Simulation summary

We ran HISS on a Si vacancy with added 2 H near the interface of SiO2 on Si(001) (model 3) (3.4 Å into the Si from interface 1) (remark: one site in one model; shallow levels aren't counted; includes a wider rearrangement of the stack) and found that its stable charge with the Fermi level at the VBM of Si is 2 e and its stable charge with the Fermi level at the CBM of Si is -1 e.